DFT results

HSE06 run on orthorhombic silicon disulfide in Ibam, rhodium atom occupying a silicon lattice site, 6.25% Rh doping finished: theoretical gap between filled and empty levels = 1.393 eV, net spin moment of the cell = 1 μB, largest spin moment on one atom = 0.487 μB
HSE06 run on Zr2CoNi3Ge3 in Amm2 finished: theoretical band gap = 0.00 eV
r2SCAN run on TaPt5, (110) slab, ~14 Å thick ({311} of the parent cubic lattice) finished: density of states within about 0.2 eV of the Fermi level = 0.606 states/eV per atom
HSE06 run on Pt2SSe2Te in P21 finished: theoretical widest gap near the Fermi level = 1.816 eV, theoretical gap between filled and empty levels = 1.816 eV
SevenNet-0+D3(BJ) (machine-learned potential) run on Ti3Ni2Pt2Bi4 in C2 finished: volume = 20.8 Å³ per atom
vdW-DF-C09 run on Ag4Cu2Al7In in Cm, far configuration (remark: doubtful: it includes the strain energy of another functional's geometry) finished: interaction energy of the pair (negative for attraction) = -0.120 eV
HSE06 run on V3InC2 in P63/mmc, neutral In vacancy, 48-atom cell finished: density of states within about 0.4 eV of the Fermi level = 0.439 states/eV per atom
PBEsol run on BaMg2Ag4Zn in R-3m, neutral Ba interstitial, 32-atom cell finished: density of states within about 0.4 eV of the Fermi level = 0.439 states/eV per atom
HSE06 run on rhombohedral Bi2Te3 in R-3m, Ta substituting for Bi, 1 in 14 finished: theoretical widest gap near the Fermi level = 0.512 eV, net spin moment of the cell = 2 μB, largest spin moment on one atom = 1.257 μB [observed: undoped Bi2Te3 (tetradymite-type, R-3m): band gap 0.13 eV (300 K)]
PBEsol run on Y2PtAl(110) slab in P4/mmm, 12.5 Å thick layer finished: work function = 3.59 eV
r2SCAN run on D022 titanium trialuminide, ruthenium atom occupying an aluminum lattice site (site 2 of 2), 1 of 27 replaced finished: lattice constant a = 3.838 Å, lattice constant c = 8.458 Å, mean distance from the doped site to its 12 nearest neighbours = 2.755 Å, change in volume per atom = -0.488 %
r2SCAN run on keatite (silica) in P43212, gallium atom occupying a silicon lattice site (site 1 of 2), 1 of 12 replaced finished: lattice constant a = 7.537 Å, lattice constant c = 8.848 Å, mean distance from the doped site to its 4 nearest neighbours = 1.807 Å, change in volume per atom = 0.445 %
r2SCAN+SOC run on YCu11Zn in P-1, neutral copper vacancy (next to 8 Cu and 2 Zn), supercell of 26 atoms finished: density of states within about 0.4 eV of the Fermi level = 0.364 states/eV per atom
PBEsol run on CaNi4O8 in R-3m, phosphorus atom occupying an oxygen lattice site (site 1 of 2), 1 of 16 replaced (remark: doubtful: the moment doesn't fit the electron count, so bands are partly filled on this k-mesh) finished: density of states within about 0.4 eV of the Fermi level = 0.433 states/eV per atom, spin polarisation near the Fermi level = 39.32 %, net spin moment of the cell = 2.861 μB, largest spin moment on one atom = 1.314 μB
PET-OMat-S+D3(BJ) (machine-learned potential) run on TiSn3S8 in P3m1, neutral sulfur vacancy (site 1 of 8), 48-atom supercell, referenced to the pure elements finished: formation energy = 2.32 eV
r2SCAN+rVV10 run on ZrTi2N in Cmmm, neutral Ti vacancy, 36-atom cell, from the pure elements finished: formation energy = 4.08 eV